compound, space group, system, theory, remark, electron affinity [eV]
monoclinic MnSb₂S₄ (001), -, "terminated by S over Sb, from the bulk band edges", r²SCAN+rVV10, -, 3.66
CrFeMgO₄ (001), Imma, "terminated by a half layer of Mg over Cr₂O₄, from the bulk band edges", r²SCAN+U, -, 3.35
AlLiK₂H₆ (0001), R3̄m, "terminated by a half layer of Li over K, from the bulk band edges", hybrid DFT (HSE06), -, 0.22
Nd2HgO4, C2/m, "(100) surface, ending in O over O and NdHg, from the bulk band edges", DFT (r2SCAN), 4f levels left out, 3.46
SrNi₂FeP₃O₁₂ (010), Imma, "terminated by a half layer of O over a half layer of SrPO₂, a half layer of O and NiO₂, from the bulk band edges", hybrid DFT (HSE06), -, 4.96
scheelite-type lithium scandium tetrafluoride (112), -, "terminated by F over F and F, from the bulk band edges", hybrid DFT (HSE06), -, 1.87
YSrSi₄N₇ (112̄0), P6₃mc, "terminated by N (out of SiN₂) over SiN (out of SiN₂) and SrYSi₂N₃, from the bulk band edges", DFT (r2SCAN), -, 2.68
SbSiTe₃ (101̄4), R3̄, "terminated by Te over Te, Sb and Si, from the bulk band edges", r²SCAN+rVV10, -, 4.11
CsB₃O₅ (cesium triborate), P2₁2₁2₁, "(011) surface, terminated by O over CsB, from the bulk band edges", DFT (r2SCAN), -, 0.48
Cs₃HSe₂O₈ (001), P2₁/m, "terminated by O over Cs, from the bulk band edges", hybrid DFT (HSE06), -, 1.31
RhZnF₅ (001), C2/c, "terminated by a half layer of Rh over F, from the bulk band edges", hybrid DFT (HSE06), -, 5.78
TlKBr₄ (101), Pnna, "terminated by Br over Tl, Br, Br, Br and K, from the bulk band edges", r²SCAN+rVV10, -, 6.03